According to MS-PBEl, the (110) surface of LaYAgAl (space group F-43m) (7.8 Å thick film) (remark: doubtful) has a density of states N(E) averaged over approximately EF ± 0.2 eV of 0.840 states/eV per atom.